First-principles data

- tetragonal NiPdSn4 (P4/mmm): r2SCAN nickel 3d occupation number per atom 8.9, centroid of the occupied Ni 3d PDOS (EF = 0) -2.14 eV, palladium 4d occupation number per atom 9.3, centroid of the occupied Pd 4d PDOS (EF = 0) -3.93 eV, tin 5s occupation number per atom 1.5, centroid of the occupied Sn 5s PDOS (EF = 0) -7.57 eV
- hexagonal AgClFK (P63mc): r²SCAN+rVV10 Ag–F nearest-neighbor distance 2.28 Å, K–F nearest-neighbor distance 2.54 Å, Ag–Cl nearest-neighbor distance 2.58 Å
- ZnMn10N8 (C2/m): r2SCAN average Bader charge of Zn 0.88 e, average Bader charge of Mn 1.18 e, average Bader charge of N -1.58 e
- cubic La4Pd12Zn (Im-3m): r2SCAN modulus of rigidity (G) 33.6 GPa, elastic modulus 92.2 GPa, negative ratio of transverse to axial strain 0.37, ρ_calc 9.96 g/cm3, bulk modulus 120 GPa, universal anisotropic index 0.07